According to r²SCAN with spin–orbit coupling, free holes in Sr₂SiSe₂S₂ [P2₁/m, no. 11] has a highest power factor over relaxation time (300 K) of 21 ×10¹⁰ W/(m K² s), a highest power factor over relaxation time (600 K) of 39 ×10¹⁰ W/(m K² s) and a highest power factor over relaxation time (900 K) of 53 ×10¹⁰ W/(m K² s).